We ran DFT (r2SCAN) on the (010) surface of BaCu6Si2 [Cmcm] and found that its surface formation energy is 1.08 J/m2.
We ran DFT (r2SCAN) on BiOY [P4/nmm, tetragonal] and found that its shear modulus is 28 GPa and its Young's modulus E is 75 GPa.
We ran the study of a defect (r²SCAN+rVV10, against HSE06's band edges) on the point defect Hᵢ in HgSSe₃Zn₃ [Cm, monoclinic] and found that its E_f(defect) at EF = (EV + EC)/2 for the most favorable chemical potentials is 1.34 eV.
When Hf3Sn2C2 [P-3m1] is calculated with DFT (r2SCAN), the ρ is 10.95 g/cm³, the cohesive energy is 6.59 eV per atom and the DOS at EF is 0.20 per eV per atom.
When Ge₂Ir₂RuTi₂ [I4̄2d, tetragonal] is calculated with DFT (r2SCAN), the formation energy is -0.80 eV per atom.
We ran DFT (r2SCAN) on LaN₃O₇Sr₅V₂ [P2₁, monoclinic] and found that its bulk elastic modulus is 58 GPa.
We ran DFT (r2SCAN) on Hf₃N₄Zr [Pm3̄m, cubic] and found that its weighted surface energy γ̄ (Wulff shape) is 1.73 J/m2, its fraction of the Wulff shape covered by the predominant {hkl} family is 88 %, its flatness of the equilibrium crystal habit is 1, its elongation of the equilibrium crystal habit is 1 and its nanoparticle formation energy (size 5 nm) is -1.713 eV per atom.
When the point defect Cuᵢ in Mg₂S₂Se₆Sn₃ [P2₁3, cubic] is calculated with r²SCAN+rVV10, the relaxation volume of one Cu interstitial is 5.7 Å3 and the net cell magnetic moment change ΔM for one added Cu atom is 0.00 Bohr magnetons.
We ran DFT (r2SCAN) on B₃NaSi [R3̄m, rhombohedral] and found that its bulk elastic modulus is 112 GPa.
We ran DFT (r2SCAN) on AlN₂Sc₃ [P6₃/mmc, hexagonal] and found that its elongation of the equilibrium crystal habit is 1.38, its flatness of the equilibrium crystal habit is 1, its fraction of the Wulff shape covered by the predominant {hkl} family is 55 %, its weighted surface energy γ̄ (Wulff shape) is 1.58 J/m2, its nanoparticle formation energy (size 5 nm) is -1.385 eV per atom and its Wadell sphericity of the Wulff polyhedron is 0.92.
We ran r²SCAN+rVV10 on H₄MgO₈V₂ [C2, monoclinic] and found that its magnetic moment is 0.00 μB per atom.
When Ag₂Au₄Pt₃ [C2/m, monoclinic] is calculated with r²SCAN+rVV10, the shear modulus is 47 GPa and the Young's modulus E is 131 GPa.
We ran r²SCAN+rVV10 on Cs₃Li₂Se₂Si [P4̄2m, tetragonal] and found that its cell volume per atom is 31.2 A^3/atom.
When Na2VO3 [Cmc21] is calculated with DFT (r2SCAN) (remark: the magnetic order is undecided), the max. atomic moment is 0.73 Bohr magnetons, the magnetization is 0.14 T and the min(E_non-FM) − EFM is 0.0 meV per magnetic atom.
When the (001) surface of AlTaO₄ (aluminum tantalate) [I4₁/a, tetragonal] is calculated with DFT (r2SCAN), the surface formation energy is 0.82 J/m2.
When BeCd₂Te₃ [Cmc2₁, orthorhombic] is calculated with QSGW with the vertex, the Eg (QSGW with vertex corrections) is 2.71 eV and the minimum direct band gap from QSGW with vertex corrections is 2.71 eV.
When the Pd₈W (411) surface [I4/mmm, tetragonal] is calculated with DFT (r2SCAN), the workfunction is 4.81 eV.
We ran DD-r²SCANH with spin-orbit coupling on BiK₂S₂ [P1̄, triclinic] and found that its theoretical band gap Eg is 2.66 eV.
We ran HSEsol on InMg₈Se₃Te₆ [P1, triclinic] and found that its theoretical band gap Eg is 0.91 eV.
We ran DFT (r2SCAN) on the (130) surface of Sr5Hf2N6 [C2/m] and found that its surface formation energy is 0.39 J/m2.
We ran DFT (r2SCAN) on La₂O₉Ti₃ [Cm, monoclinic] and found that its cell volume per atom is 12.5 A^3/atom.
When CsGaC9Te2 [P21/c] is calculated with r²SCAN+rVV10, the cell volume per atom is 19.6 A^3/atom.
When ZrNiSb [Pnma] is calculated with DFT (r2SCAN), the shear modulus is 59 GPa and the Young's modulus E is 156 GPa.
When Ce3CBi [Pm-3m] is calculated with r²SCAN+rVV10, the cell volume per atom is 25.3 A^3/atom.
When Ga₅O₁₆Ti₆ [R3̄m, rhombohedral] is calculated with DFT (r2SCAN) (remark: the magnetic order is undecided), the max. atomic moment is 0.51 Bohr magnetons, the magnetization is 0.00 T, the abs(P(EF)) is 0.00 % and the min(E_non-FM) − EFM is -2 meV per magnetic atom.
We ran DFT (r2SCAN) on As₂Ca₆Cd₂S₅ [Cmmm, orthorhombic] and found that its bulk elastic modulus is 50 GPa.
When Co₂Mn₂NiRhSn₂ [P4̄m2, tetragonal] is calculated with DFT (r2SCAN), the cell volume per atom is 14.0 A^3/atom.
When K₂Si₂O₅ (potassium disilicate) [Pccn, orthorhombic] is calculated with DFT (r2SCAN), the magnetic moment is 0.00 μB per atom.
When BaLu₂Te₄ [Pnma, orthorhombic] (start: r²SCAN) is calculated with G0W0 from r²SCAN, the minimum direct G0W0 band gap (r2SCAN starting point) is 1.80 eV and the difference between the direct and fundamental band gaps (G0W0 from r2SCAN) is 0.00 eV.
We ran DFT (r2SCAN) on Ca3AgO [Pm-3m] and found that its ρ is 3.65 g/cm³, its energy above the convex hull of competing phases is 74 meV/atom, its cohesive energy is 3.74 eV per atom and its DOS at EF is 0.40 per eV per atom.
We ran DFT (r2SCAN) on As₄Be₂SiSn [Pc, monoclinic] and found that its energy above the convex hull of competing phases is 31 meV/atom.
We ran r²SCAN+rVV10 on Lu₂PbS₄ [Pnma, orthorhombic] and found that its ρ is 7.01 g/cm³, its energy above the convex hull of competing phases is -19 meV/atom and its cohesive energy is 5.37 eV per atom. Experimentally, Lu2PbS4 (phase not stated) has a density of 6.964 g/cm³ (orthorhombic, X-ray density).